DFT results

r2SCAN run on Pt2Te (P63/mmc, #194) finished: G = 46.7 GPa, modulus of elasticity in tension = 128 GPa, Poisson's ratio ν = 0.37, ρ_calc = 14.6 g/cc, bulk modulus (K) = 163 GPa, AU = 0.25
r2SCAN+rVV10 run on Fr2HgSe2 (Pbam, #55) finished: first-neighbor distance r(Hg–Se) = 2.43 Å, first-neighbor distance r(Fr–Se) = 3.75 Å
HSE06 run on CsF4 (P21/c, #14) finished: calculated smallest direct gap = 4.12 eV, calculated band gap including spin-orbit coupling = 4.12 eV
HSE06 run on CsUSe3 (Pm-3m, #221) finished: calculated smallest direct gap = 1.07 eV
r2SCAN+rVV10 run on C11H13N5 (P-1, #2) finished: electron density-of-states effective mass = 10 m0, 300 K effective density of conduction-band states NC = 8.4e+20 cm⁻³, splitting between the lowest and second-lowest conduction bands = 0.01 eV, hole DOS mass mdh = 17 m0, valence band effective density of states Nv at 300 K = 1.7e+21 cm⁻³, splitting of the top two valence bands = 0.03 eV
r2SCAN run on CoZnSb (Pnma, #62) finished: formation energy per atom = 0.01 eV per atom
r2SCAN run on CaGeN (P4/nmm, #129) finished: first-neighbor distance r(Ge–N) = 1.83 Å, first-neighbor distance r(Ca–N) = 2.37 Å
r2SCAN+rVV10 run on CsAgPuTe3 (Cmcm) finished: me*[100] = 4.4 m0, electron effective mass along the c axis = 5.5 m0
r2SCAN run on δ-Mg(BH4)2 finished: 2p orbital population per B atom (occupied states) = 2.9, VBM-referenced center of mass of the occupied B 2p partial DOS = -1.21 eV, 1s orbital population per H atom (occupied states) = 1.0, VBM-referenced center of mass of the occupied H 1s partial DOS = -2.53 eV
r2SCAN run on colusite Cu13Ge3MoS16 finished: second-order elastic constant C11 = 115 GPa, second-order elastic constant C12 = 68.7 GPa, second-order elastic constant C44 = 47.5 GPa
r2SCAN run on Hf2FeAg (P4/mmm) finished: average Bader volume per Hf atom = 15.4 Å³, average Bader volume per Fe atom = 17.8 Å³, average Bader volume per Ag atom = 22.6 Å³
r2SCAN + spin-orbit coupling run on Na2SrOsO6 (P21/c, #14) finished: VB spin splitting = 0.00 meV, valence-band linear Rashba/Dresselhaus spin-splitting coefficient = 0.00 eV Å, conduction-electron spin splitting = 0.00 meV, spin-splitting coefficient αCB = 0.00 eV Å
r2SCAN shifted to the HSE06 gap run on MgTiMoO6 (P42nm, #102) finished: calculated excess of the optical onset over the energy gap = 0.50 eV, E_onset (direct absorption, α = 10/μm) = 3.18 eV, direct optical absorption coefficient α at λ = 589 nm = 0.00 per μm, limiting efficiency of a 0.5-micrometre-thick solar cell based on the direct absorption spectrum = 3.5 %
r2SCAN+rVV10 run on Cd(C2H6OS)2(SCN)2 (P-1, #2) finished: second-order elastic constant C24 = -0.8 GPa, second-order elastic constant C25 = -1.0 GPa, second-order elastic constant C26 = 2.0 GPa, second-order elastic constant C34 = -5.1 GPa, second-order elastic constant C35 = -0.7 GPa, second-order elastic constant C36 = 0.7 GPa
r2SCAN run on Ca2Ir3CuSi4 (P-4m2) finished: calcium 3d density of states at the Fermi energy per eV per calcium atom = 0.45, iridium 5d density of states at the Fermi energy per eV per iridium atom = 0.54, copper 3d density of states at the Fermi energy per eV per copper atom = 0.14, silicon 3p density of states at the Fermi energy per eV per silicon atom = 0.45
r2SCAN run on CaRhGe2 (Cmcm, #63) finished: real part of the relative permittivity at 633 nm = -2.1, dielectric loss factor ε″ at 633 nm wavelength = 10
r2SCAN+U run on PbCoF4 (I41/a) finished: electron effective mass = 2.10 m0
r2SCAN run on Mn6AlSi (P4/mmm, #123) finished: first-neighbor distance r(Mn–Al) = 2.61 Å, Mn–Mn nearest-neighbor distance = 2.61 Å, first-neighbor distance r(Mn–Si) = 2.61 Å
r2SCAN run on CaAu3Ge (P4/nmm, #129) finished: real part of the relative permittivity at 633 nm = -13, dielectric loss factor ε″ at 633 nm wavelength = 16
r2SCAN run on Pt3Ga2Sn (P21/m, #11) finished: absorption cross section per unit volume of a small sphere in water from 400 to 700 nm = 16 μm²/μm³, absorption cross section per unit volume of a small sphere in water from 700 to 1350 nm = 5.9 μm²/μm³
r2SCAN+U+rVV10 run on Ga2TiF6 (P-3m1, #164) finished: hole effective mass in the ab plane = 0.26 m0, hole effective mass along [001] = 4.0 m0
r2SCAN run on NaTlIrF6 (P-31c) finished: V/N = 18.2 Å³/atom
r2SCAN run on Sc5Rh2Al4 (Pbam, #55) finished: real part of the relative permittivity at 633 nm = -0.06, dielectric loss factor ε″ at 633 nm wavelength = 19
r2SCAN run on K3Bi2PaO9 (P-3m1, #164) finished: first-neighbor distance r(Bi–O) = 2.10 Å, first-neighbor distance r(Pa–O) = 2.15 Å, first-neighbor distance r(K–O) = 2.94 Å
r2SCAN run on V8Ga (Fmmm, #69) finished: total magnetic moment per atom = 0.17 Bohr magnetons per atom
r2SCAN run on Zr2FeGe (P21/m, #11) finished: 4p orbital population per Ge atom (occupied states) = 3.2, occupied Ge 4p band centre relative to EF = -3.01 eV
r2SCAN run on Y3CoSn (P21/m, #11) finished: Co-site μ_spin magnitude (incl. SOC) = 1.41 μ_B, spin contribution to the total magnetic moment with SOC = 2.04 μB per formula unit
r2SCAN run on Ca6N3Br2Cl (P-3m1, #164) finished: first-neighbor distance r(Ca–N) = 2.45 Å, first-neighbor distance r(Ca–Cl) = 2.96 Å, first-neighbor distance r(Ca–Br) = 3.08 Å
r2SCAN+U run on NiTeO4 (P21/c) finished: me* at 3° from c = 0.38 m0, mn* at 3° to the bc-plane normal = 0.42 m0, conduction-band effective mass along b = 0.49 m0
r2SCAN run on Zr4AuGa (P4/mcc, #124) finished: Drude plasma frequency = 2.94 eV, rms electron group velocity at EF = 2.49 ×10⁵ m/s, ρ·λ = 15.9 ×10⁻¹⁶ Ω m², lowest plasma frequency ωp = 2.34 eV, ħω_p (max) = 3.86 eV, ρλ product along the best axis = 9.97 ×10⁻¹⁶ Ω m²
r2SCAN run on LiYW2O8 (P2/c) finished: principal component of the electric field gradient at the lithium site = 0.114 ×10²¹ V/m², electric field gradient asymmetry η at the lithium nucleus = 0.80, absolute value of eQV_zz/h at the lithium nucleus = 0.110 MHz, highest-frequency Li NQR line = 0.060 MHz, principal component of the electric field gradient at the yttrium site = 6.48 ×10²¹ V/m², electric field gradient asymmetry η at the yttrium nucleus = 0.80
r2SCAN run on Er2Zn17 (R-3m, #166) finished: K0 = 97 GPa